Task: estimate the DFT (PBEsol) result for a (010) film of LaYO3 (with a thickness of about 8 Å, orientation given in the ordered crystal's own axes).
Answer: ionization energy 4.29 eV

Task: estimate the DFT (r2SCAN) result for the (010) orthorhombic RuNiGeSi surface (Pmn21) (5.5-Å-thick slab).
Answer: work function 4.77 eV